Calculated properties

compound & symmetry & functional & result \\
\hline
rhombohedral AgIn(SO$_{4}$)$_{2}$ & R$\bar{3}$, no. 148 & DFT-r2SCAN & hole effective mass m$_{h}$* in the (001) plane 6.1 m_0; effective hole mass along the crystallographic c axis 31 m_0 \\
triclinic C$_{4}$H$_{12}$N$_{10}$O$_{8}$ & P$\bar{1}$, no. 2 & r2SCAN+rVV10 & m$_{h}$* (15° from b) 2.1 m_0; hole effective mass at 6° from the a axis 7.2 m_0; hole effective mass at 6° from the normal to the ab plane 17 m_0 \\
triclinic NaYGe$_{2}$Br$_{8}$ & P$\bar{1}$, no. 2 & r2SCAN+rVV10 & hole mass m$_{h}$ at 20 degrees from [1$\bar{1}$0] 0.52 m_0; hole effective mass at 27° from the a axis 2.1 m_0; hole effective mass at 16 degrees from the crystallographic c direction 5.2 m_0 \\
monoclinic Sr$_{3}$LaV$_{3}$O$_{12}$ & Cm, no. 8 & DFT-r2SCAN & hole effective mass along [010] 2.8 m_0; hole mass m$_{h}$ at 21 degrees from [101] 27 m_0 \\
monoclinic C$_{12}$H$_{12}$CoN$_{8}$ & P2$_{1}$/c, no. 14 & r2SCAN+rVV10 & effective hole mass along the crystallographic c axis 0.99 m_0; hole effective mass along [010] 3.0 m_0 \\
rhombohedral Rb$_{2}$Ti(BO$_{3}$)$_{2}$ & R$\bar{3}$m, no. 166 & DFT-r2SCAN & hole effective mass m$_{h}$* in the (001) plane 1.1 m_0 \\
triclinic TlS$_{3}$Br & P$\bar{1}$, no. 2 & r2SCAN+rVV10 & hole effective mass at 13° from the a axis 0.44 m_0; m$_{h}$* (12° from b) 0.66 m_0 \\
ZrSeS & P3m1 & r2SCAN+rVV10 & hole effective mass m$_{h}$* in the (001) plane 0.58 m_0; effective hole mass along the crystallographic c axis 0.60 m_0 \\